Simulation summary

Task: estimate the rigid-ion Morse (force field) result for a freestanding sheet of ordered Sn0.5Ge0.5O2 (+1.6% uniaxial strain along a shortest lattice vector) (remark: without LO-TO splitting).
Answer: top zone-centre optical mode 788 1/cm

Q: What does PET-MAD-S 1.6+D3(BJ) (machine-learned potential) give for the lead calcium fluoride PbCaF4 in R-3m, #166 (remark: without LO-TO splitting)?
A: The top zone-centre optical mode is 328 1/cm.

Task: estimate the GFN1-xTB (tight binding) result for the indium gallium aluminum phosphide InGaAlP3 in Imm2, #44 (remark: without LO-TO splitting).
Answer: top zone-centre optical mode 380 1/cm

Task: estimate the DFT (PBEsol) result for CaMg2As2 in P-3m1 (remark: without LO-TO splitting).
Answer: top zone-centre optical mode 278 1/cm